H3PO4-promoted Si–N hydrolysis of the silicon nitride model cluster Si(NH2)F2-NH2 in water, with 3 extra explicit water molecules and 1 M etchant, via an associative route by LC-ωPBE-D3(BJ)/SMD//B3LYP-D4 (remark: this method missed its lab check) → G(first intermediate, adduct) − G(separated reactants) at 25 °C -31.8 kJ/mol